Simulation summary

Calculations on PdNiSi2 (Pmn21) (under biaxial strain of -1% in the (010) plane) with GGA-PBE yield a Fermi-level density of states of 0.325 states/eV per atom, a ΔE vs. the undeformed cell of 2.303 meV per atom and a half-trace of the in-plane stress tensor (compression negative) of -2.538 GPa.
Calculations on MnPdAgIn (F-43m) with revPBE yield a Fermi-level density of states of 0.433 states/eV per atom, an average Fermi velocity of 7.669 10⁵ m/s, a spin polarisation near the Fermi level of -22.62 % and a largest single-site spin moment (m_max) of 4.261 μ_B.